Calculated properties

When AlLiCs2I6 [P4/mmm, #123] is calculated with MACE-MPA-0 (machine-learned potential) (remark: without LO-TO splitting), the maximum zone-center phonon frequency (no LO-TO splitting) is 306 cm-1.